DFT results

With DFT (r2SCAN), we obtain for GeSi7 in Cm a volume per atom of 20.4 A^3/atom. With PET-OMat-S (machine-learned potential), we obtain for Mn4CuTe8 in F-43m, no. 216 a frequency of the lowest Γ-point optical mode (negative values denote imaginary frequencies) of 53.50 cm-1. With r²SCAN+rVV10, we obtain for C12Br8N4S2 in C2/m, no. 12 (using the C12Cl8N4S2 cell parameters) (remark: doubtful: the gap is so narrow that the bands may be crossed or inverted) a theoretical band-gap energy of 0.03 eV. Calculations on BaMgAgGa in R3m (+2.4% uniaxial strain along [0001]) with DFT (r2SCAN) (remark: doubtful) yield a total energy per atom referenced to zero strain of 2.644 meV per atom. Calculations on MnNi10 in C2/m, no. 12 with PBEsol+SOC yield a net magnetic moment μ of 0.82 μB/atom. Calculations on RuPt2AgAl4 in R-3m, no. 166 with DFT (PBEsol) yield a mean density of states in a window of roughly ±0.2 eV centred on EF of 0.174 states/eV per atom. Calculations on HfSi5N8 in F-43m, no. 216 with GFN1-xTB (tight binding) yield a Voigt-Reuss-Hill Poisson ratio ν_VRH of 0.278, a longitudinal wave velocity of the polycrystalline aggregate of 8.158 km s⁻¹, a transverse acoustic velocity vT in polycrystalline form of 4.526 km s⁻¹ and a Debye temperature (elastic) of 704.5 K. Calculations on Cs3RbOI2 in Immm (on the lattice of Cs3RbOBr2) with DFT-LDA yield a theoretical band-gap energy of 0.87 eV. Calculations on AuAlS2 in I-42d, no. 122 with DFT-LDA (remark: without LO-TO splitting) yield a highest-frequency Γ mode without LO–TO splitting of 459 cm-1. With DFT (PBEsol), we obtain for FeCo8 in I4/mmm, no. 139 (uniaxial strain ε = -2% along [110]) a lattice constant a of 7.337 angstrom, a c of 3.501 angstrom, a mass per unit volume of 9.294 g/cm3, an average nearest-neighbour interatomic distance of 2.420 angstrom, a distance from cobalt to the closest atom in its first coordination shell of 2.410 angstrom and a longest Co bond length in the first coordination shell of 2.495 angstrom. With DFT (PBEsol), we obtain for OsPt4Ni3 in I4/mmm, no. 139 a B0 of 275 GPa. With hybrid DFT (HSE06), we obtain for ordered Sr0.25Ca0.75O3 in C2, no. 5 a theoretical minimum direct band gap of 4.510 eV and a median optical transition energy of 12.41 eV. Calculations on Hf4MnGa in P4/mcc with PBEsol+DMFT yield a highest long-lived on-site d-electron moment in the paramagnetic (PM) phase of 0.429 Bohr magnetons, a largest instantaneous d-shell magnetic moment of 1.988 Bohr magnetons and a quasiparticle mass renormalisation of 1.133. Calculations on Sr2Pd3ZnGe4 in P-4m2, no. 115 with DFT (r2SCAN) yield a volume per atom of 19.8 A^3/atom. Calculations on LaPtIn4Ga2 in P4/mmm, no. 123 with DFT (PBEsol) yield a volume per atom of 22.3 A^3/atom. With DFT (r2SCAN), we obtain for B2AsP in P-4m2, no. 115 an elastic stiffness constant C13 of 71.24 GPa, an elastic stiffness constant C33 of 325.2 GPa, an elastic stiffness constant C44 of 175.2 GPa, a Voigt-Reuss-Hill Poisson ratio ν_VRH of 0.128, a calculated Vickers hardness (empirical relation) of 23.28 GPa and a longitudinal wave velocity of the polycrystalline aggregate of 9.294 km s⁻¹.